Calculated properties

Q: What does PBEsol give for a 2D sheet of Ge3H (Cl-terminated in place of the outermost H)?
A: The ionization potential is 5.83 eV.